## tetragonal B2PAs (space group P-4m2, no. 115), at a pressure of 16 GPa
PBEsol results
remark: without LO-TO splitting
ω_max(Γ): 829 1/cm

## rhombohedral NaIF6 (space group R-3, no. 148)
HSE06 results
remark: doubtful: it relaxed to a cell whose proportions differ from the given one's by over 8%
atomic volume: 19.4 A^3/atom

## BaCd5 (space group P6/mmm)
PET-OMat-S (machine-learned potential) results
E_f: -0.24 eV atom⁻¹

## orthorhombic GeSi5 (space group Imm2, no. 44), uniaxial strain ∥ [001]: +2%
PBEsol results
maximum distance from Ge to its first-shell neighbors: 2.408 Å
average transverse strain: -0.539 %

## TiZnBi (space group I4/mmm), +5.4% shear strain between [110] and [001]
OFR2 results
calculated band gap: 0.00 eV

## orthorhombic barium tin oxide Ba3Sn2O7 (space group Cmmm, no. 65)
r2SCAN+D3(BJ) results
one-third of the trace of the high-frequency dielectric tensor: 4.087
directionally averaged long-wavelength refractive index: 2.022

## MgCd2S3 (space group P-3m1), +4.5% biaxial strain in the (0001) plane
PET-MAD-S 1.6 (machine-learned potential) results
atomic volume: 20.4 A^3/atom

## rhombohedral Sn4S7Te (space group R3m, no. 160)
BLYP results
E_f: -0.22 eV atom⁻¹

## tetragonal cobalt chromium sulfide Co2CrS4 (space group P-42m, no. 111)
BEEF-vdW results
remark: doubtful: it relaxed to a cell whose proportions differ from the given one's by over 8%
atomic volume: 20.9 A^3/atom

## cubic Pd-Ag compound PdAg3 (space group Pm-3m, no. 221)
EAM (force field) results
atomic volume: 16.3 A^3/atom

## cubic titanium palladium silicide TiPdSi (space group F-43m, no. 216)
PET-OMAD-S (machine-learned potential) results
remark: without LO-TO splitting
ω_max(Γ): 298 1/cm

## rhombohedral In2Ga2AsP3 (space group R3m, no. 160)
SOGGA results
lowest optical phonon frequency at Γ (imaginary shown as negative): 38.47 1/cm

## cubic iridium silicide Ir2Si (space group Fm-3m, no. 225)
PBEsol results
stiffness matrix element C44: 45.59 GPa
ν_VRH: 0.377
speed of sound (longitudinal, polycrystalline): 4.919 km/s
isotropic aggregate VS: 2.188 km/s
Debye temperature (elastic): 300.4 K

## orthorhombic barium strontium tin sulfide BaSrSnS4 (space group Ama2, no. 40)
r2SCAN results
atomic volume: 29.0 A^3/atom

## tetragonal zirconium titanium nitride ZrTi3N4 (space group I4/mmm, no. 139)
r2SCAN results
unit cell dimension a: 4.349 Å
c: 8.644 Å
density: 5.908 g/cm^3
mean nearest-neighbour distance: 2.142 Å

## BaBeGeO4 (space group Cm), on the lattice of BaBeSiO4
r2SCAN results
calculated direct gap Eg,dir: 4.799 eV